{"formula": "Al₃Lu", "sg": "P6₃/mmc, No. 194", "case": "cadmium-for-aluminum substitution (Cd_Al), 1 in every 18 substituted", "xc": "GGA-PBEsol", "density of states N(E) averaged over approximately EF ± 0.4 eV [states/eV per atom]": 0.381}
{"formula": "rutile-type IrO₂", "case": "tantalum-for-iridium substitution (Ta_Ir), 1 in every 8 substituted", "xc": "LDA", "density of states N(E) averaged over approximately EF ± 0.4 eV [states/eV per atom]": 0.404}
{"formula": "Al₂AgNiRu", "sg": "I4mm, No. 107", "xc": "AM05", "density of states N(E) averaged over approximately EF ± 0.4 eV [states/eV per atom]": 0.523}
{"formula": "W3ReS6Se2", "sg": "Cm", "case": "P substituting for Se (next to 2 Re and 1 W), 25% P", "xc": "GGA-PBE", "remark": "doubtful", "density of states N(E) averaged over approximately EF ± 0.4 eV [states/eV per atom]": 0.155}